Simulation summary

LDA run on Cu4 Mn1 Sc5 (P4/mmm), (110)-oriented surface, film 6.7 angstroms in thickness (remark: doubtful: it includes the strain energy of another functional's geometry) finished: surface energy γ = 1.27 J/m^2
LDA (VWN) run on Bi2 Cl2 S1 Se1 (Pmc21) (remark: doubtful: it includes the strain energy of another functional's geometry) finished: excess enthalpy over a mechanical mixture of Pnma BiSCl and Pnma BiSeCl = 6.000 meV per atom
PBEsol run on Ni4 O5 Zn1, (001) surface slab, approximately 7 Å thick, {110} in cubic notation, with iron replacing the outermost nickel finished: DOS within ~0.2 eV of EF = 0.507 states/eV per atom, DOS spin polarization near EF = -50.65 %, largest local spin magnetic moment μ_spin = 3.368 μ_B
r2SCAN run on LaInOSe2 (Aem2), (110) surface, 7.9 Å film finished: ionization potential = 5.59 eV
r2SCAN run on Ag1 O1 Se1 Y1 (R-3m), (11-20)-oriented surface, film 9.9 angstroms in thickness finished: surface energy γ = 0.59 J/m^2
HSE06 run on P1 Sc3 (Pnma), (010)-oriented surface, film 8.3 angstroms in thickness finished: DOS within ~0.2 eV of EF = 0.719 states/eV per atom
r2SCAN run on Ag4 Cu3 (I4mm) finished: unit cell dimension a = 2.852 angstrom, unit-cell parameter c = 25.47 angstrom
r2SCAN+SOC run on wurtzite CdO (P63mc) finished: theoretical bandgap energy = 0.15 eV [experiment: CdO (Fm-3m): optical gap 2.2 eV]
r2SCAN run on Hg1 S4 Zn3 (Pmn21), boron atom occupying a zinc lattice site (site 1 of 2), 16.7% B doping finished: unit cell dimension a = 8.003 angstrom, unit cell dimension b = 6.454 angstrom, unit-cell parameter c = 6.223 angstrom, ⟨d⟩ from the doped site to its 4 NNs = 1.954 angstrom, atomic volume change ΔΩ/Ω0 = -4.329 %
LDA run on CaZnSbH (P3m1), neutral Zn vacancy, 36-atom cell, from the pure elements finished: defect formation energy = 1.77 eV
rVV10 run on Hf2S3Te (Pm), sheet, 1 layer finished: cleavage energy Ecl = 0.34 J/m^2
HSE06+BSE run on Ga1 Nb1 O4 (C2/m) finished: lowest direct exciton binding energy = 1.017 eV, first bright exciton energy EX = 4.781 eV, n_BSE(589 nm) = 2.147
HSE06 run on Al16 Rh7 Ti6 (Fm-3m), neutral vacancy on the aluminum sublattice (9-fold site), 29-site supercell, all Δμ = 0 relative to the elemental phases (remark: doubtful: it includes the strain energy of another functional's geometry) finished: defect formation energy = 2.98 eV
SOGGA run on C1 Mo2 Si2 Y1 (P4/mmm) finished: DOS within ~0.4 eV of EF = 0.549 states/eV per atom
HSE12s run on Al1 C1 Ta1 Zr1 (P63mc) finished: elastic stiffness coefficient c33 = 288.4 GPa, elastic stiffness coefficient c44 = 138.5 GPa, Poisson's ratio (Voigt–Reuss–Hill average) = 0.206
r2SCAN run on ScInAl6N8 (P3m1), neutral Al vacancy (site 3 of 6), 48-atom cell finished: total spin magnetic moment of the cell = 3 μ_B, largest local spin magnetic moment μ_spin = 0.572 μ_B
r2SCAN run on La2InBi5 (Cmmm) finished: unit cell dimension a = 9.671 angstrom, unit cell dimension b = 9.963 angstrom, unit-cell parameter c = 5.119 angstrom
r2SCAN+D4 run on Ag1 K2 Sb1 (Cmcm) finished: theoretical largest Eg near the Fermi energy = 1.416 eV, theoretical highest occupied to lowest unoccupied eigenvalue gap = 1.416 eV
HSE06 run on Au4In5Sn3 (I-42m), Hg substituting for In (site 3 of 3), 10% Hg finished: DOS within ~0.4 eV of EF = 0.287 states/eV per atom
PET-OMAD-S (machine-learned potential) run on As2 Ca1 Y2 (P4/mbm) finished: B0 = 70 GPa
r2SCAN+rVV10 run on Al1 Nb1 Ru2 (P4/mmm), (110)-oriented surface, film 8.7 angstroms in thickness (remark: doubtful: it includes the strain energy of another functional's geometry) finished: surface energy γ = 2.71 J/m^2
PBEsol run on La2CoAg (P21/m) finished: θD from the mean sound velocity = 156.3 K
PBEsol+D3 run on O4 Si1 Sn1 (Cmmm), bismuth atom occupying a silicon lattice site, site fraction 1/4 (remark: doubtful) finished: total spin magnetic moment of the cell = 0.130 μ_B, largest local spin magnetic moment μ_spin = 0.028 μ_B
HSE06 run on B4 Ta3 (Immm), vanadium atom occupying a tantalum lattice site (12-fold site), site fraction 1/15 finished: DOS within ~0.4 eV of EF = 0.240 states/eV per atom